{"formula": "NaCoNiAs2", "sg": "I-4m2", "xc": "r²SCAN", "theoretical density [g/cc]": 5.96, "cohesive energy [eV atom⁻¹]": 3.59, "DOS at EF [per eV per atom]": 0.52}